1. the reaction Ru(cymene)(tmm)* → Ru(cymene)* + tmm* on Ru(0001) precovered with 7.5 CO per nm², 1.59 nm² cell, cymene: p-cymene, tmm: trimethylenemethane: harmonic transition-state theory on RPBE//rev-vdW-DF2 (remark: the path may rise further; any barrier to entering the layer is left out; only an estimate, as no saddle converged; may be too fast, as any rise to the separated fragments isn't counted) log10 of the reactive sticking coefficient at 300 °C, neglecting site blocking by the layer -35.3